First-principles data

| crystal | symmetry | case | functional | remark | result |
|---|---|---|---|---|---|
| tantalum ruthenium nickel silicide Ta₂RuNiSi₂ | #160 | (112̄0) face, 6.1 Å film | r²SCAN | - | avg. NN distance rNN 2.396 angstrom; film thickness (nucleus to nucleus) 4.088 angstrom; minimum atomic pair distance r_min 2.295 angstrom |
| Mg₂ScCu intermetallic | #139 | (100) face, 6.7 Å film | r²SCAN | - | avg. NN distance rNN 2.769 angstrom; film thickness (nucleus to nucleus) 4.509 angstrom; minimum atomic pair distance r_min 2.595 angstrom |
| RaPo | Fm-3m | (110) surface, 12.9 Å film | HSE | - | avg. NN distance rNN 3.603 angstrom; film thickness (nucleus to nucleus) 10.43 angstrom; minimum atomic pair distance r_min 3.544 angstrom |
| LaPtAuAl2 | P4/nmm | (100) surface, 8.7 Å film | r²SCAN | - | avg. NN distance rNN 2.650 angstrom; film thickness (nucleus to nucleus) 6.928 angstrom; minimum atomic pair distance r_min 2.485 angstrom |
| Fe₂Ir intermetallic | #63 | (001) face, 10.1 Å film | GGA-PBEsol | not the ground state; doubtful | avg. NN distance rNN 2.500 angstrom; film thickness (nucleus to nucleus) 8.131 angstrom; minimum atomic pair distance r_min 2.491 angstrom |
| tin antimonide SnSb₃ | #166 | (0001) face, 11.0 Å film | r²SCAN | - | avg. NN distance rNN 2.883 angstrom; film thickness (nucleus to nucleus) 9.411 angstrom; minimum atomic pair distance r_min 2.848 angstrom |
| L10 NiFe | P4/mmm | (110) surface, 3.5 Å film | GGA-PBEsol | - | avg. NN distance rNN 2.402 angstrom; film thickness (nucleus to nucleus) 1.717 angstrom; minimum atomic pair distance r_min 2.375 angstrom |
| Cu₂SiTe₃ (010) | #9 | 18.7 Å film | GGA-PBEsol | - | avg. NN distance rNN 2.519 angstrom; film thickness (nucleus to nucleus) 17.01 angstrom; minimum atomic pair distance r_min 2.476 angstrom |
| ε-Ti₂N (101) | - | 10.2 Å film | r²SCAN | - | avg. NN distance rNN 2.036 angstrom; film thickness (nucleus to nucleus) 8.730 angstrom; minimum atomic pair distance r_min 1.999 angstrom |
| RbO4I | I41/a | (001) surface, 6.5 Å film | HSE | - | avg. NN distance rNN 1.965 angstrom; film thickness (nucleus to nucleus) 5.154 angstrom; minimum atomic pair distance r_min 1.756 angstrom |
| zirconium iron antimonide ZrFeSb | #186 | (112̄0) face, 6.5 Å film | GGA-PBEsol | - | avg. NN distance rNN 2.566 angstrom; film thickness (nucleus to nucleus) 4.598 angstrom; minimum atomic pair distance r_min 2.525 angstrom |
| lithium oxide Li₂O | #136 | (001) face, 9.2 Å film | HSE | - | avg. NN distance rNN 1.824 angstrom; film thickness (nucleus to nucleus) 7.477 angstrom; minimum atomic pair distance r_min 1.741 angstrom |
| Fr₂TeS₂ (110) | #36 | 6.4 Å film | HSE | - | avg. NN distance rNN 2.842 angstrom; film thickness (nucleus to nucleus) 6.256 angstrom; minimum atomic pair distance r_min 2.382 angstrom |
| thallium bismuth selenide Tl₅BiSe₄ | #12 | (010) face, 8.6 Å film | GGA-PBEsol | - | avg. NN distance rNN 2.878 angstrom; film thickness (nucleus to nucleus) 6.632 angstrom; minimum atomic pair distance r_min 2.707 angstrom |
| Hf₄C₃N (110) | #123 | 6.9 Å film | r²SCAN | - | avg. NN distance rNN 2.245 angstrom; film thickness (nucleus to nucleus) 4.657 angstrom; minimum atomic pair distance r_min 2.165 angstrom |
| La₄SSe₅ (100) | #71 | 4.3 Å film | r²SCAN | - | avg. NN distance rNN 2.812 angstrom; film thickness (nucleus to nucleus) 3.728 angstrom; minimum atomic pair distance r_min 2.651 angstrom |
| Pd2NiGe4 | R-3m | (11-20) surface, 7.7 Å film | r²SCAN | - | avg. NN distance rNN 2.393 angstrom; film thickness (nucleus to nucleus) 6.297 angstrom; minimum atomic pair distance r_min 2.303 angstrom |
| MnAl₅ intermetallic | #182 | (101̄0) face, 4.1 Å film | GGA-PBEsol | - | avg. NN distance rNN 2.540 angstrom; film thickness (nucleus to nucleus) 3.240 angstrom; minimum atomic pair distance r_min 2.517 angstrom |
| calcium lanthanum zirconium oxide CaLa₂ZrO₆ | #148 | (112̄0) face, 8.9 Å film | HSE | - | avg. NN distance rNN 2.145 angstrom; film thickness (nucleus to nucleus) 7.654 angstrom; minimum atomic pair distance r_min 1.955 angstrom |
| monoclinic ScOF (010) | #14 | 5.1 Å film | r²SCAN | - | avg. NN distance rNN 1.961 angstrom; film thickness (nucleus to nucleus) 4.081 angstrom; minimum atomic pair distance r_min 1.864 angstrom |
| Sc2TiO5 | Cmcm | (010) surface, 10.2 Å film | HSE | - | avg. NN distance rNN 1.931 angstrom; film thickness (nucleus to nucleus) 9.167 angstrom; minimum atomic pair distance r_min 1.761 angstrom |
| vanadium molybdenum fluoride VMoF₆ | #148 | (101̄0) face, 7.4 Å film | HSE | - | avg. NN distance rNN 1.915 angstrom; film thickness (nucleus to nucleus) 8.614 angstrom; minimum atomic pair distance r_min 1.729 angstrom |
| SrRhGa₃ intermetallic | #107 | (100) face, 6.5 Å film | r²SCAN | - | avg. NN distance rNN 2.620 angstrom; film thickness (nucleus to nucleus) 4.514 angstrom; minimum atomic pair distance r_min 2.425 angstrom |
| PdAu₂Cu₂Zn₂ intermetallic | #12 | (001) face, 6.3 Å film | r²SCAN | - | avg. NN distance rNN 2.625 angstrom; film thickness (nucleus to nucleus) 5.194 angstrom; minimum atomic pair distance r_min 2.621 angstrom |
| LaAgCu intermetallic | - | (110)-oriented film, about 8 Å thick (on the ordered crystal's own axes), with Y for the outermost La | GGA-PBEsol | - | avg. NN distance rNN 2.637 angstrom; vertical height h between the lowest and highest atoms 6.268 angstrom; distance from a substituted site to the nearest host atom in the film 2.775 angstrom |
| Mn₂CoAl intermetallic | #99 | (110) face, 8.0 Å film | r²SCAN | - | avg. NN distance rNN 2.481 angstrom; film thickness (nucleus to nucleus) 6.479 angstrom; minimum atomic pair distance r_min 2.414 angstrom |
| Ga₃AlP₃Sb (112̄0) | #160 | 7.9 Å film | HSE | - | avg. NN distance rNN 2.376 angstrom; film thickness (nucleus to nucleus) 7.290 angstrom; minimum atomic pair distance r_min 2.319 angstrom |
| Fe₅CoNi₄ intermetallic | - | (110)-oriented film, about 8 Å thick ({310} on the underlying tetragonal axes), with Pt for the outermost Fe | GGA-PBEsol | - | avg. NN distance rNN 2.425 angstrom; vertical height h between the lowest and highest atoms 7.277 angstrom; distance from a substituted site to the nearest host atom in the film 2.505 angstrom |
| Mn₂FeCo intermetallic | #160 | (112̄0) face, 6.1 Å film | GGA-PBEsol | doubtful | avg. NN distance rNN 2.350 angstrom; film thickness (nucleus to nucleus) 4.982 angstrom; minimum atomic pair distance r_min 2.323 angstrom |
| tungsten ruthenium silicide WRu₂Si | - | (110)-oriented film, about 8 Å thick (on the ordered crystal's own axes), with Fe for the outermost Ru | GGA-PBEsol | - | avg. NN distance rNN 2.448 angstrom; vertical height h between the lowest and highest atoms 6.261 angstrom; distance from a substituted site to the nearest host atom in the film 2.319 angstrom |
| platinum telluride PtTe₂ | #186 | 2D sheet, 1 layer | r2SCAN+D3(BJ) | - | avg. NN distance rNN 2.685 angstrom; vertical height h between the lowest and highest atoms 2.811 angstrom; a-axis lattice constant 3.963 angstrom |
| BaIrGeO₆ (112̄0) | #149 | 5.1 Å film | r²SCAN | not the ground state | avg. NN distance rNN 1.852 angstrom; film thickness (nucleus to nucleus) 5.269 angstrom; minimum atomic pair distance r_min 1.688 angstrom |